DFT results

formula	symmetry	system	functional	remark	result
Al<sub>2</sub>BaHfO<sub>6</sub>	P2<sub>1</sub>/m	-	MACE-MPA-0 (machine-learned potential)	without LO-TO splitting	ω<sub>max</sub>(Γ) 883 cm-1
Al<sub>3</sub>C<sub>3</sub>Mo<sub>4</sub>Sc<sub>2</sub>	Cmcm	biaxially strained by -1.6% in the (001) plane	GGA-PBE	-	DOS within ~0.4 eV of E<sub>F</sub> 0.558 states/eV per atom; elastic strain energy 7.307 meV/atom; average in-plane stress (tensile positive) -5.033 GPa